Task: estimate the WC result for a neutral In vacancy (next to 2 Al and 10 In) in In7Al [Fm-3m] (32-atom cell, Al-rich) (remark: doubtful: it includes the strain energy of another functional's geometry).
Answer: E_f 0.3 eV